We ran HSE06 on a P-for-O substitution (P_O) in m-hafnium oxide (q = +2, S = 1/2, 3-fold coordinated O site with a mean Hf–O distance of 2.08 Å, approximate C1 symmetry) (remark: this charge is never the stable one) and found that its summed spin population Σρ(Hf) is 0.13 electrons, its summed spin population Σρ(O) is 0.30 electrons and its summed spin population Σρ(P) is 0.57 electrons.